r²SCAN predicts that ordered Hf₀.₅Zr₀.₅O₂ (Pc, #7) has an average bond length from Hf to its 7 closest atoms of 2.149 Å and an average bond length from Zr to its 7 closest atoms of 2.165 Å.